{"compound": "BeZnCd4S6", "space_group": "Cm", "method": "HSE06", "remark": "doubtful: it includes the strain energy of another functional's geometry", "mixing enthalpy with respect to Cmc21 BeCd2S3 and Cmc21 ZnCd2S3 [meV atom⁻¹]": 4.270}